DFT results

We ran hybrid DFT (HSE06) on a regular Si-Si bond with added H and Cl near the interface of SiO2 on Si0.75Ge0.25(001) strained to Si (within Si0.75Ge0.25, 1.6 Å from interface no. 1) (remark: one site in one model; not checked against measurements) and found that its fixed-charge (q = 0) binding energy relative to free H and Cl atoms, positive if bound is 3.67 eV, its binding energy (positive if bound) relative to a free H atom and a free Cl atom (Fermi level at the VBM of Si0.75Ge0.25) is 3.67 eV, its binding energy (positive if bound) relative to a free H atom and a free Cl atom (Fermi level at mid-gap of Si0.75Ge0.25) is 3.67 eV and its binding energy (positive if bound) relative to a free H atom and a free Cl atom (Fermi level at the CBM of Si0.75Ge0.25) is 3.67 eV.